Calculated properties

HSE06 run on BO₄Re in #141 finished: calculated band gap = 0.96 eV
rev-vdW-DF2 run on BiF₅ (bismuth(V) fluoride) in #87 finished: calculated band gap = 1.96 eV